First-principles data

When hcp Ru(0001) with one adsorbed Cl atom per cell (101 Å² surface cell) is calculated with LAK + Boltzmann transport (remark: the same calculation in r2SCAN missed its lab check), the diffuseness 1 - p of electron scattering (share of drift momentum lost, 0 if specular) is 0.159, the added resistivity times thickness per surface of a thick film is 1.14 μΩ cm nm, the diffuse-scattering cross-section per defect is 12.5 Å² and the rise in resistivity times thickness over the clean surface's, scaled to one defect per nm² is 0.90 μΩ cm nm.

We ran r2SCAN on zirconium-doped tetragonal HfO2 (P42/nmc) at 50% cation substitution, dopants stacked in consecutive adjacent cation planes normal to the polar structure's b axis (fully relaxed Hf16Zr16O64 supercell) and found that its shortest edge of the pseudocubic cell is 5.075 Å, its middle edge of the pseudocubic cell is 5.075 Å and its longest edge of the pseudocubic cell is 5.213 Å.

We ran ωB97M-V//ωB97X-D3(BJ) on the FeH(CO)2⁻ + CO⁺ ion-pair channel of gas-phase FeH(CO)3 under electron impact (remark: not checked against measurements; the double hybrid and the other functionals disagree; spin-contaminated) and found that its thermochemical threshold energy at 0 K is 14.04 eV.

We ran ωB97X-D3(BJ) on the metathesis reaction MoOCl4 + AlH(CH3)2 → MoH(O)Cl3 + Al(CH3)2Cl in the gas phase and found that its reaction entropy at 298 K and 1 bar is 17.6 J/(mol K) and its zero-point contribution to the reaction enthalpy is 5.7 kJ/mol.

We ran HSE06 on the germanium–hydrogen complex (Ge_Si–H_i) in diamond cubic Si (M_tot = 0 μ_B at q = +1, M_tot = 1 μ_B at q = 0) (remark: one charge is never the lowest (negative U); such values missed their lab check) and found that its relaxation energy (charge +1, from the geometry of charge 0) is 0.04 eV, its Huang Rhys factor (charge +1, from the geometry of charge 0) is 1.5, its effective phonon energy (charge +1, along the +1/0 configuration coordinate) is 28 meV, its relaxation energy (charge 0, from the geometry of charge +1) is 0.04 eV, its Huang Rhys factor (charge 0, from the geometry of charge +1) is 1.4 and its effective phonon energy (charge 0, along the +1/0 configuration coordinate) is 25 meV.

When Ge_i diffusion in rock-salt MgO (path: the lowest for long-range travel within one plane, charge 0) is calculated with PBEsol (remark: not checked against measurements), the migration barrier is 0.35 eV, the migration volume (positive if pressure raises the barrier) is 1.3 Å³, the slope of the migration barrier with tensile biaxial strain in the (001) plane (minimum over orientations) is -168 meV/%, the slope of the migration barrier with tensile biaxial strain in the (001) plane (maximum over orientations) is 58 meV/%, the slope of the migration barrier with tensile strain under uniaxial stress along [110] (minimum over orientations) is -110 meV/% and the slope of the migration barrier with tensile strain under uniaxial stress along [110] (maximum over orientations) is 115 meV/%.

When a free-standing (010) film of 6 cation layers cut from polar orthorhombic (Pca21) HfO2 (polar axis c, with 2 × (O replaced by NH) on each face per 26 Å² cell) is calculated with one-shot HSE06 on r²SCAN+rVV10 orbitals and geometries (remark: this method missed its lab check; sensitive to the arrangement of H; the k-mesh can miss a band edge), the ionisation energy (from the bulk band edge, mean of both faces) is 6.72 eV.

We ran PBEsol on r²SCAN+rVV10 geometries on a shorted capacitor of wurtzite Ga0.67Sc0.33N (0001) between N-ended MoN(0001) electrodes (8 cation planes thick, ordered alloy with zigzag chains of the rarer cation, NiAs-type MoN strained to fit the film, abrupt single-domain model) (remark: not checked against measurements; an electrode reconstructed) and found that its out-of-plane electric field in the film (negative if it opposes the polarization) is -1.2 MV/cm.

When the reaction [C2H3O2]* + MoCl5 → Cl* + [C2H3O2]MoCl4* at a full inhibitor layer of acetic acid (bound by AcOH + OH* → C2H3O2* + H2O; 5.6 per nm²), less one molecule per cell, on Cu2O(100) surface bearing 5.6 bridging OH groups per nm², representing the native oxide of copper (A = 1.43 nm² per cell) is calculated with rev-vdW-DF2//r²SCAN+rVV10 (remark: not checked against measurements; from a constrained structure, not a true saddle; the constraint may raise the top), the transition-state energy (relative to the separated reactants) is -0.32 eV and the activation barrier (from the adsorbed state) is 0.44 eV.

When an O atom (neighbours Ga at 1.87 Å (which has 3 O), Ga at 1.89 Å (4 O), In at 2.06 Å (6 O); 2.97 Å from the defect) at an O vacancy (charge +1; the missing O was bonded to 3 In and 1 Ga; nearest metals Ga at 1.8 Å, In at 2.3 Å, In at 2.5 Å, In at 2.7 Å and Ga at 3.3 Å) in a-InGaZnO4 (low density, 5.53 g/cc) is calculated with r2SCAN (remark: a learned potential made the glass; this form is never the stable one in HSE06), the net s spin on the atom (in its PAW sphere) is 0.004 electrons and the net p spin on the atom (in its PAW sphere) is 0.049 electrons.

When cyclo[C(CH)CHCHCHCHCH](ads) + O(ads) → cyclo[C(C)CHCHCHCHCH](ads) + OH(ads) on Mo(110) is calculated with optB88-vdW//rev-vdW-DF2 (remark: the same calculation in rev-vdW-DF2 missed its lab check), the activation barrier from the separately adsorbed reactants is 1.38 eV.

We ran PBEsol on HSE06 geometries on B on C's site next to interstitial C in 4H-SiC (P63mc) (4H polytype, charge 0, spin 1/2, on the quasi-cubic site of C, about Cs symmetry) (remark: this charge is never the stable one) and found that its net spin on all the B atoms is 0.08 electrons, its net spin on all the C atoms is 0.58 electrons and its net spin on all the Si atoms is 0.33 electrons.